Calculated properties

compound & case & theory & q_Bader(Si, reacting atom) at the TS [e] & q_Bader(C, reacting atom) at the TS [e] & q_Bader(H, reacting atom) at the TS [e] \\
\hline
α-cristobalite SiO2(101) with 4.9 single silanols per nm² & etch step (*CH2)(*O)2SiF + H(g) → (*O)2SiF• + *CH3 (H• breaking the Si-C back bond, from the C side; CH2 in place of one of the site's O neighbours), 1.63 nm² cell & r2SCAN+rVV10 & 2.77 & -1.06 & -0.04 \\